Calculated properties

optB88-vdW//r²SCAN+rVV10 predicts that the reaction [C4H9S]* + MoCl5 → Cl* + [C4H9S]MoCl4 at a full inhibitor layer of butanethiol (bound by BuSH + OH* → C4H9S* + H2O; 5.7 per nm²), less one molecule per cell, on (0001) surface of wurtzite CoO bearing 5.7 bridging OH groups per square nanometre, representing cobalt native oxide (lateral cell area: 1.40 nm²) (remark: not checked against measurements; from a constrained structure, not a true saddle; its electronic state is in doubt; the top may be a constrained point on the way into the layer; this method nearly closes the oxide's gap) has a transition-state energy (relative to the separated reactants) of 0.23 eV.

HSE06 on r²SCAN geometries gives the O atom (of those within 4 Å) whose 1s level changes most at interstitial H (charge -1) in amorphous InGaZnO4 of low density (5.24 g/cm³) (remark: such values missed their lab check; a learned potential made the glass; some sites aren't minima in HSE06; some sites include a lasting rearrangement of the glass; most sites probably have a lower form) a size of the quadrupole coupling C_Q of ¹⁷O (mean over the 3 sites where it's bonded to 1 In and 2 Ga) of 5.27 MHz, a size of the quadrupole coupling C_Q of ¹⁷O (mean over the 4 sites where it's bonded to 1 In, 1 Ga and 1 Zn) of 4.38 MHz and a size of the quadrupole coupling C_Q of ¹⁷O (mean over the 3 sites where it's bonded to 1 In, 1 Ga and 2 Zn) of 3.30 MHz.